{"formula": "VPt2Se6", "sg": "C2/m", "case": "ultrathin sheet, 2 layers", "xc": "PBE+D3(BJ)", "electron affinity (EA) [eV]": 4.8}
{"formula": "ZrMoIr2Si2(010)", "sg": "Pmc21", "case": "14.5 Å film", "xc": "PBEsol", "electronic density of states near the Fermi level (within about 0.2 eV) [states/eV per atom]": 0.698}
{"formula": "InSb3Te6", "sg": "Cm", "case": "ultrathin sheet, 2 layers", "xc": "PBE+D3(BJ)", "cleavage energy E_cl [J/m^2]": 0.5}
{"formula": "Mg3MnZn2O6", "sg": "P3m1", "case": "neutral O vacancy (site 4 of 6), 36-atom cell", "xc": "PBEsol", "remark": "not the ground state", "electronic density of states near the Fermi level (within about 0.4 eV) [states/eV per atom]": 0.043, "spin polarization near the Fermi level [%]": 8.08, "total spin moment m_s of the cell [Bohr magnetons]": 15, "largest local spin magnetic moment μ_spin [Bohr magnetons]": 3.816}
{"formula": "KNaF2", "sg": "R-3m", "case": "(11-20) surface, 7.0 Å film", "xc": "PBEsol", "electron affinity (EA) [eV]": 1.0}
{"formula": "SnGe3Si8", "sg": "P3m1", "case": "neutral Ge vacancy (site 2 of 3), 36-atom cell, from the pure elements", "xc": "rSCAN", "remark": "doubtful: it includes the strain energy of another functional's geometry", "formation energy E_f [eV]": 3.7}
{"formula": "HfWCN(11-20)", "sg": "P3m1", "case": "5.9 Å film", "xc": "LDA", "remark": "doubtful: it includes the strain energy of another functional's geometry", "surface energy γ [J/m^2]": 3.4}
{"formula": "In5Ga3Te8", "sg": "C2", "xc": "LDA", "mean atomic volume [A^3/atom]": 28}